DFT results

r2SCAN+rVV10 run on MnNi3Rh3Ta (space group No. 38) finished: density of states within about 0.4 eV of the Fermi level = 0.713 states/eV per atom, spin polarisation near the Fermi level = -5.98 %, largest spin moment on one atom = 3.750 μB